Al1 Ga2 La1 Mg1 (1 0 0) (I-4m2, #119), 6.5 Å thin film
functional: r2SCAN+SOC
density of states within about 0.2 eV of the Fermi level: 0.700 states/eV per atom

In4 Sn1 Te5 (I4/mmm, #139)
functional: optB88-vdW
density of states within about 0.2 eV of the Fermi level: 0.508 states/eV per atom

Mg1 Pd2 (1 0 0) (Pnma, #62), 10.9 Å thin film
functional: TM
density of states within about 0.2 eV of the Fermi level: 0.467 states/eV per atom

Nb5Cr4Fe (P4/mmm)
functional: HSE03
density of states within about 0.2 eV of the Fermi level: 0.897 states/eV per atom
spin polarisation near the Fermi level: -34.88 %
largest spin moment on one atom: 2.471 μB

In1 Pt2 Y1 (1 0 0) (P2_1/m, #11), 10.5 Å thin film
functional: MS-B86bl
remark: doubtful
density of states within about 0.2 eV of the Fermi level: 0.495 states/eV per atom

Nb1 Sc2 Zn1 (P4/mmm, #123)
functional: N12
density of states within about 0.2 eV of the Fermi level: 0.955 states/eV per atom
mean Fermi velocity: 2.608 10⁵ m/s

U2 W1 (I4/mmm, #139)
functional: OFR2
density of states within about 0.2 eV of the Fermi level: 2.222 states/eV per atom
mean Fermi velocity: 2.229 10⁵ m/s

Nb2Co3Cu (Ama2), (010) surface, 12.3 Å film
functional: r²SCAN
density of states within about 0.2 eV of the Fermi level: 0.782 states/eV per atom
spin polarisation near the Fermi level: -5.87 %
largest spin moment on one atom: 2.001 μB